First-principles data

With PET-OMAD-S (machine-learned potential), we obtain for antimony at the molybdenum position in W₂TiMoS₈ (P3m1) (1/4 substitution) (remark: doubtful: it includes the strain energy of another functional's geometry) a substitution energy of 5.4 eV. Calculations on a Ra₂Sn(111) slab (Fm3̄m) (t_film = 14.7 Å) with PBEsol yield a calculated band gap of 0.0 eV. Calculations on antimony at the bismuth position (3-fold site) in LuBiO₃ (Cc) (1/8 substitution) with PBEsol yield a lattice constant a of 10.15 Å, a lattice constant b of 6.030 Å, a lattice constant c of 10.40 Å, a mean distance from the doped site to its 3 nearest neighbours of 2.036 Å and a change in volume per atom of 0.033 %. With PBEsol, we obtain for gallium at the iron position (15-fold site) in η-Fe₅Si₃ (1/20 substitution) a substitution energy of 0.7 eV. Calculations on selenium at the tellurium position in Y₆FeTe₂ (P6̄2m) (1/6 substitution) with PBEsol+DMFT yield a largest lasting moment of a d shell in the paramagnet of 0.844 μB and a largest instantaneous moment of a d shell of 2.033 μB. With PBEsol, we obtain for a Bi₂OSF₂(110) slab (Pmc2₁) (t_film = 3.4 Å) a calculated smallest direct gap of 2.083 eV. Calculations on phosphorus at the oxygen position (2-fold site) in NaBiHf₂O₆ (R3) (1/18 substitution) with MACE-MPA-0+D3(BJ) (machine-learned potential) yield a substitution energy of 5.7 eV. Calculations on indium at the magnesium position in MgPtCu₄ (F4̄3m) (1/4 substitution) with HSE06 (remark: doubtful) yield a substitution energy of 0.5 eV.